| compound | symmetry | case | method | remark | result | experimental value |
|---|---|---|---|---|---|---|
| Y2CoTi2N5 | C2/m, #12 | - | r²SCAN | the magnetic order is undecided | magnetization M 0.00 Bohr magnetons per atom | - |
| Sr2TiReO6 | Fm-3m, #225 | - | r2SCAN+U | - | volume 12.3 A^3/atom | - |
| Zn2ZrGeN4 | P-3m1 | - | r²SCAN | - | heat of formation -0.43 eV atom⁻¹ | - |
| Co3Ni2Cu8 | R-3m, #166 | - | r²SCAN | - | ρ 9.21 g/cm³; E_hull (compound itself excluded from the hull) 43 meV/atom; cohesive energy per atom 4.17 eV atom⁻¹; density of states at the Fermi level 0.66 per eV per atom | - |
| ZrWO2N2 | P21 | - | HSE | - | calculated energy band gap 2.54 eV | - |
| epsilon-Fe2N | P-31m | (21-31) surface | r²SCAN | - | E_vac − EF 4.06 eV | - |
| CuAu-ordered InGaSb2 | P-4m2, #115 | - | r2SCAN+rVV10 | - | calculated direct band gap 0.06 eV | Ga0.5In0.5Sb (alloy, F-43m): band gap 0.34 eV |
| Mn4VO10 | P42/mnm, #136 | - | r2SCAN+U | - | shear modulus 126 GPa; modulus of elasticity 322 GPa | - |
| BiSnSbO6 | P312, #149 | - | r²SCAN | - | shear modulus 66 GPa; modulus of elasticity 172 GPa | - |
| V2P | Amm2 | (171) surface | r²SCAN | - | surface energy per unit area 1.93 J/m2 | - |
| Ni6CrO8 | Fm-3m, #225 | start: HSE06 | DFT (HSE06) | - | bandgap of the HSE06 calculation used as input to G0W0 2.08 eV | - |
| Ni5B3 | Amm2, #38 | - | r²SCAN | - | ρ 7.92 g/cm³; E_hull (compound itself excluded from the hull) 46 meV/atom; cohesive energy per atom 5.47 eV atom⁻¹; density of states at the Fermi level 0.47 per eV per atom | - |
| NbCuSiSb | Cmcm, #63 | - | r2SCAN+rVV10 | - | heat of formation -0.31 eV atom⁻¹ | - |
| Zr4Fe4Ge7 | I4/mmm, #139 | - | r²SCAN | - | volume 15.7 A^3/atom | - |
| Cr2RuSb6 | Pbca, #61 | - | r2SCAN+rVV10 | - | heat of formation 0.00 eV atom⁻¹ | - |
| Sc3Pd8Bi4 | Fm-3m, #225 | - | the learned potential PET-MAD, at its own relaxed structure and not DFT's | - | volume after relaxation with a machine learning potential 19.24 A^3/atom; ML-potential energy of formation for structures optimised with the same potential -0.564 eV atom⁻¹; MLIP energy above competing phases (MLIP-relaxed structures) 154 meV/atom | - |
| ZnFeInO4 | P21/m | - | r2SCAN+U | - | volume 11.9 A^3/atom | - |
| Li2FeO3 | C2/c | - | r2SCAN+U | - | B0 123 GPa | - |
| ScNb3B8 | P6/mmm, #191 | - | HSE | - | calculated energy band gap 0.00 eV | - |
| Rb2K2ZrPo4 | P21/c | - | r²SCAN | - | heat of formation -1.05 eV atom⁻¹ | - |
| LaGeNbSe5 | P-1, #2 | - | r2SCAN+rVV10 | - | heat of formation -1.14 eV atom⁻¹ | - |
| CdBeSe2 | Pna21, #33 | - | HSE | - | calculated direct band gap 2.87 eV | - |
| Cd4P2IBr | I-42m, #121 | - | r2SCAN+rVV10 | - | shear modulus 13 GPa; modulus of elasticity 34 GPa | - |
| Zr2TiC3 | P-3m1, #164 | - | r²SCAN | - | heat of formation -0.94 eV atom⁻¹ | - |